First-principles data

non-crystalline Hf₀.₅₂La₀.₃₇Al₀.₁₁O₁.₇₆ | r2SCAN+rVV10 (remark: a learned potential made the glass; this method failed its lab check; its conductivities tend to be low) | Allen-Feldman thermal conductivity (100 K): 0.397 W/(m K) | Allen-Feldman thermal conductivity (150 K): 0.536 W/(m K) | Allen-Feldman thermal conductivity (200 K): 0.638 W/(m K) | Allen-Feldman thermal conductivity (250 K): 0.710 W/(m K) | Allen-Feldman thermal conductivity (400 K): 0.823 W/(m K) | Allen-Feldman thermal conductivity (500 K): 0.856 W/(m K)
non-crystalline Zr₀.₅Ta₀.₁₉Ti₀.₁₇Al₀.₁₄O₂.₀₂₅ | r2SCAN+rVV10 (remark: a learned potential made the glass; this method failed its lab check; its conductivities tend to be low) | Allen-Feldman thermal conductivity (100 K): 0.435 W/(m K) | Allen-Feldman thermal conductivity (150 K): 0.629 W/(m K) | Allen-Feldman thermal conductivity (200 K): 0.773 W/(m K) | Allen-Feldman thermal conductivity (250 K): 0.878 W/(m K) | Allen-Feldman thermal conductivity (400 K): 1.05 W/(m K) | Allen-Feldman thermal conductivity (500 K): 1.10 W/(m K)
non-crystalline Sn₀.₁₄Ge₀.₃₂S₀.₅₄ | r2SCAN+rVV10 (remark: a learned potential made the glass; this method failed its lab check; its conductivities tend to be low) | Allen-Feldman thermal conductivity (100 K): 0.189 W/(m K) | Allen-Feldman thermal conductivity (150 K): 0.212 W/(m K) | Allen-Feldman thermal conductivity (200 K): 0.224 W/(m K) | Allen-Feldman thermal conductivity (250 K): 0.230 W/(m K) | Allen-Feldman thermal conductivity (400 K): 0.238 W/(m K) | Allen-Feldman thermal conductivity (500 K): 0.240 W/(m K)
amorphous Zr70La16Si14 oxide | r2SCAN+rVV10 (remark: a learned potential made the glass; this method failed its lab check; its conductivities tend to be low) | Allen-Feldman thermal conductivity (600 K): 1.02 W/(m K)
non-crystalline Si₀.₅₇Ge₀.₂₉Ca₀.₁₄O₁.₈₆ | r2SCAN+rVV10 (remark: a learned potential made the glass; this method failed its lab check; its conductivities tend to be low) | Allen-Feldman thermal conductivity (100 K): 0.417 W/(m K) | Allen-Feldman thermal conductivity (150 K): 0.547 W/(m K) | Allen-Feldman thermal conductivity (200 K): 0.629 W/(m K) | Allen-Feldman thermal conductivity (250 K): 0.686 W/(m K) | Allen-Feldman thermal conductivity (400 K): 0.784 W/(m K) | Allen-Feldman thermal conductivity (500 K): 0.820 W/(m K)
non-crystalline Ga₀.₁₁Te₀.₈₉ | r2SCAN+rVV10 (remark: a learned potential made the glass; this method failed its lab check; its conductivities tend to be low) | Allen-Feldman thermal conductivity (600 K): 0.131 W/(m K)
non-crystalline Ti₀.₅Zr₀.₃₅Ta₀.₁₅O₂.₀₇₅ | r2SCAN+rVV10 (remark: a learned potential made the glass; this method failed its lab check; its conductivities tend to be low) | Allen-Feldman thermal conductivity (600 K): 1.21 W/(m K)
non-crystalline Si₀.₆₅Mg₀.₃₅O₁.₆₅ | r2SCAN+rVV10 (remark: a learned potential made the glass; this method failed its lab check; its conductivities tend to be low) | Allen-Feldman thermal conductivity (600 K): 1.18 W/(m K)
non-crystalline Ge₀.₂₇Sb₀.₃₈S₀.₃₅ | r2SCAN+rVV10 (remark: a learned potential made the glass; this method failed its lab check; its conductivities tend to be low) | Allen-Feldman thermal conductivity (100 K): 0.147 W/(m K) | Allen-Feldman thermal conductivity (150 K): 0.158 W/(m K) | Allen-Feldman thermal conductivity (200 K): 0.163 W/(m K) | Allen-Feldman thermal conductivity (250 K): 0.165 W/(m K) | Allen-Feldman thermal conductivity (400 K): 0.168 W/(m K) | Allen-Feldman thermal conductivity (500 K): 0.169 W/(m K)
non-crystalline Sb₀.₃Te₀.₃₈Se₀.₃₂ | r2SCAN+rVV10 (remark: a learned potential made the glass; this method failed its lab check; its conductivities tend to be low) | Allen-Feldman thermal conductivity (100 K): 0.146 W/(m K) | Allen-Feldman thermal conductivity (150 K): 0.153 W/(m K) | Allen-Feldman thermal conductivity (200 K): 0.155 W/(m K) | Allen-Feldman thermal conductivity (250 K): 0.156 W/(m K) | Allen-Feldman thermal conductivity (400 K): 0.158 W/(m K) | Allen-Feldman thermal conductivity (500 K): 0.158 W/(m K)
non-crystalline Ge₀.₄₂S₀.₅₈ | r2SCAN+rVV10 (remark: a learned potential made the glass; this method failed its lab check; its conductivities tend to be low) | Allen-Feldman thermal conductivity (600 K): 0.246 W/(m K)
amorphous Sb23Se39Te38 | r2SCAN+rVV10 (remark: a learned potential made the glass; this method failed its lab check; its conductivities tend to be low) | Allen-Feldman thermal conductivity (600 K): 0.151 W/(m K)
non-crystalline Zn₀.₃₈Sn₀.₃₇In₀.₂₅O₁.₅ | r2SCAN+rVV10 (remark: a learned potential made the glass; this method failed its lab check; its conductivities tend to be low) | Allen-Feldman thermal conductivity (600 K): 0.894 W/(m K)
non-crystalline In₀.₈₂Si₀.₁₈O₁.₅₉ | r2SCAN+rVV10 (remark: a learned potential made the glass; this method failed its lab check; its conductivities tend to be low) | Allen-Feldman thermal conductivity (100 K): 0.400 W/(m K) | Allen-Feldman thermal conductivity (150 K): 0.513 W/(m K) | Allen-Feldman thermal conductivity (200 K): 0.588 W/(m K) | Allen-Feldman thermal conductivity (250 K): 0.639 W/(m K) | Allen-Feldman thermal conductivity (400 K): 0.716 W/(m K) | Allen-Feldman thermal conductivity (500 K): 0.740 W/(m K)
non-crystalline La₀.₈₅Al₀.₁₅O₁.₅ | r2SCAN+rVV10 (remark: a learned potential made the glass; this method failed its lab check; its conductivities tend to be low) | Allen-Feldman thermal conductivity (100 K): 0.424 W/(m K) | Allen-Feldman thermal conductivity (150 K): 0.549 W/(m K) | Allen-Feldman thermal conductivity (200 K): 0.627 W/(m K) | Allen-Feldman thermal conductivity (250 K): 0.676 W/(m K) | Allen-Feldman thermal conductivity (400 K): 0.745 W/(m K) | Allen-Feldman thermal conductivity (500 K): 0.765 W/(m K)
non-crystalline Ta₀.₇₂Hf₀.₁₅Zr₀.₁₃O₂.₃₆ | r2SCAN+rVV10 (remark: a learned potential made the glass; this method failed its lab check; its conductivities tend to be low) | Allen-Feldman thermal conductivity (600 K): 0.864 W/(m K)
non-crystalline Ge₀.₅Te₀.₂₃Se₀.₂₇ | r2SCAN+rVV10 (remark: a learned potential made the glass; this method failed its lab check; its conductivities tend to be low) | Allen-Feldman thermal conductivity (600 K): 0.197 W/(m K)
non-crystalline C-Si-H (32 at.% Si and 11 at.% H, balance C, 2.362 g/cc) | r2SCAN+rVV10 (remark: a learned potential made the glass; this method failed its lab check; its conductivities tend to be low) | Allen-Feldman thermal conductivity (100 K): 0.413 W/(m K) | Allen-Feldman thermal conductivity (150 K): 0.643 W/(m K) | Allen-Feldman thermal conductivity (200 K): 0.806 W/(m K) | Allen-Feldman thermal conductivity (250 K): 0.919 W/(m K) | Allen-Feldman thermal conductivity (400 K): 1.10 W/(m K) | Allen-Feldman thermal conductivity (500 K): 1.15 W/(m K)
non-crystalline Ta₀.₇₉Si₀.₁₂La₀.₀₉O₂.₃₅ | r2SCAN+rVV10 (remark: a learned potential made the glass; this method failed its lab check; its conductivities tend to be low) | Allen-Feldman thermal conductivity (100 K): 0.349 W/(m K) | Allen-Feldman thermal conductivity (150 K): 0.464 W/(m K) | Allen-Feldman thermal conductivity (200 K): 0.546 W/(m K) | Allen-Feldman thermal conductivity (250 K): 0.606 W/(m K) | Allen-Feldman thermal conductivity (400 K): 0.712 W/(m K) | Allen-Feldman thermal conductivity (500 K): 0.748 W/(m K)
non-crystalline Sn₀.₃₈Zn₀.₃₄Ga₀.₂₈O₁.₅₂ | r2SCAN+rVV10 (remark: a learned potential made the glass; this method failed its lab check; its conductivities tend to be low) | Allen-Feldman thermal conductivity (100 K): 0.462 W/(m K) | Allen-Feldman thermal conductivity (150 K): 0.612 W/(m K) | Allen-Feldman thermal conductivity (200 K): 0.712 W/(m K) | Allen-Feldman thermal conductivity (250 K): 0.782 W/(m K) | Allen-Feldman thermal conductivity (400 K): 0.889 W/(m K) | Allen-Feldman thermal conductivity (500 K): 0.922 W/(m K)
non-crystalline Ge₀.₂₃Si₀.₂₉Se₀.₂₄S₀.₂₄ | r2SCAN+rVV10 (remark: a learned potential made the glass; this method failed its lab check; its conductivities tend to be low) | Allen-Feldman thermal conductivity (100 K): 0.176 W/(m K) | Allen-Feldman thermal conductivity (150 K): 0.195 W/(m K) | Allen-Feldman thermal conductivity (200 K): 0.205 W/(m K) | Allen-Feldman thermal conductivity (250 K): 0.210 W/(m K) | Allen-Feldman thermal conductivity (400 K): 0.217 W/(m K) | Allen-Feldman thermal conductivity (500 K): 0.219 W/(m K)
a-Nb-Hf-Zr-O (cation ratio Nb:Hf:Zr = 39:33:28) | r2SCAN+rVV10 (remark: a learned potential made the glass; this method failed its lab check; its conductivities tend to be low) | Allen-Feldman thermal conductivity (600 K): 1.03 W/(m K)
non-crystalline Hf₀.₆La₀.₃Si₀.₁O₁.₈₅ | r2SCAN+rVV10 (remark: a learned potential made the glass; this method failed its lab check; its conductivities tend to be low) | Allen-Feldman thermal conductivity (100 K): 0.395 W/(m K) | Allen-Feldman thermal conductivity (150 K): 0.529 W/(m K) | Allen-Feldman thermal conductivity (200 K): 0.628 W/(m K) | Allen-Feldman thermal conductivity (250 K): 0.698 W/(m K) | Allen-Feldman thermal conductivity (400 K): 0.809 W/(m K) | Allen-Feldman thermal conductivity (500 K): 0.843 W/(m K)
amorphous Nb73Ge27 oxide | r2SCAN+rVV10 (remark: a learned potential made the glass; this method failed its lab check; its conductivities tend to be low) | Allen-Feldman thermal conductivity (600 K): 0.757 W/(m K)
non-crystalline Sn₀.₅₁Zn₀.₁₈In₀.₁₇Ga₀.₁₄O₁.₆₆₅ | r2SCAN+rVV10 (remark: a learned potential made the glass; this method failed its lab check; its conductivities tend to be low) | Allen-Feldman thermal conductivity (100 K): 0.443 W/(m K) | Allen-Feldman thermal conductivity (150 K): 0.590 W/(m K) | Allen-Feldman thermal conductivity (200 K): 0.692 W/(m K) | Allen-Feldman thermal conductivity (250 K): 0.763 W/(m K) | Allen-Feldman thermal conductivity (400 K): 0.875 W/(m K) | Allen-Feldman thermal conductivity (500 K): 0.909 W/(m K)
non-crystalline As–S (25 at.% As and 75 at.% S) | r2SCAN+rVV10 (remark: a learned potential made the glass; this method failed its lab check; its conductivities tend to be low) | Allen-Feldman thermal conductivity (600 K): 0.156 W/(m K)
amorphous Sn66Si20Mg14 oxide | r2SCAN+rVV10 (remark: a learned potential made the glass; this method failed its lab check; its conductivities tend to be low) | Allen-Feldman thermal conductivity (100 K): 0.391 W/(m K) | Allen-Feldman thermal conductivity (150 K): 0.525 W/(m K) | Allen-Feldman thermal conductivity (200 K): 0.615 W/(m K) | Allen-Feldman thermal conductivity (250 K): 0.678 W/(m K) | Allen-Feldman thermal conductivity (400 K): 0.777 W/(m K) | Allen-Feldman thermal conductivity (500 K): 0.808 W/(m K)
non-crystalline Si₀.₂₅As₀.₀₇Sb₀.₁Se₀.₅₈ | r2SCAN+rVV10 (remark: a learned potential made the glass; this method failed its lab check; its conductivities tend to be low) | Allen-Feldman thermal conductivity (100 K): 0.123 W/(m K) | Allen-Feldman thermal conductivity (150 K): 0.132 W/(m K) | Allen-Feldman thermal conductivity (200 K): 0.137 W/(m K) | Allen-Feldman thermal conductivity (250 K): 0.141 W/(m K) | Allen-Feldman thermal conductivity (400 K): 0.145 W/(m K) | Allen-Feldman thermal conductivity (500 K): 0.146 W/(m K)
non-crystalline Si₀.₆₅Na₀.₃₅O₁.₄₇₅ | r2SCAN+rVV10 (remark: a learned potential made the glass; this method failed its lab check; its conductivities tend to be low) | Allen-Feldman thermal conductivity (100 K): 0.435 W/(m K) | Allen-Feldman thermal conductivity (150 K): 0.581 W/(m K) | Allen-Feldman thermal conductivity (200 K): 0.679 W/(m K) | Allen-Feldman thermal conductivity (250 K): 0.748 W/(m K) | Allen-Feldman thermal conductivity (400 K): 0.872 W/(m K) | Allen-Feldman thermal conductivity (500 K): 0.918 W/(m K)
non-crystalline Ta₀.₇₇Al₀.₂₃O₂.₂₇ | r2SCAN+rVV10 (remark: a learned potential made the glass; this method failed its lab check; its conductivities tend to be low) | Allen-Feldman thermal conductivity (100 K): 0.342 W/(m K) | Allen-Feldman thermal conductivity (150 K): 0.460 W/(m K) | Allen-Feldman thermal conductivity (200 K): 0.545 W/(m K) | Allen-Feldman thermal conductivity (250 K): 0.609 W/(m K) | Allen-Feldman thermal conductivity (400 K): 0.723 W/(m K) | Allen-Feldman thermal conductivity (500 K): 0.762 W/(m K)
amorphous Ga28Se72 | r2SCAN+rVV10 (remark: a learned potential made the glass; this method failed its lab check; its conductivities tend to be low) | Allen-Feldman thermal conductivity (100 K): 0.152 W/(m K) | Allen-Feldman thermal conductivity (150 K): 0.163 W/(m K) | Allen-Feldman thermal conductivity (200 K): 0.168 W/(m K) | Allen-Feldman thermal conductivity (250 K): 0.170 W/(m K) | Allen-Feldman thermal conductivity (400 K): 0.173 W/(m K) | Allen-Feldman thermal conductivity (500 K): 0.173 W/(m K)
non-crystalline Al₀.₅Si₀.₃₄B₀.₁₆O₁.₆₇ | r2SCAN+rVV10 (remark: a learned potential made the glass; this method failed its lab check; its conductivities tend to be low) | Allen-Feldman thermal conductivity (100 K): 0.425 W/(m K) | Allen-Feldman thermal conductivity (150 K): 0.615 W/(m K) | Allen-Feldman thermal conductivity (200 K): 0.753 W/(m K) | Allen-Feldman thermal conductivity (250 K): 0.855 W/(m K) | Allen-Feldman thermal conductivity (400 K): 1.03 W/(m K) | Allen-Feldman thermal conductivity (500 K): 1.09 W/(m K)